formula, space group, theory, computed band gap [eV]
Ba2ZnPBi, Cmc21, WC, 0.0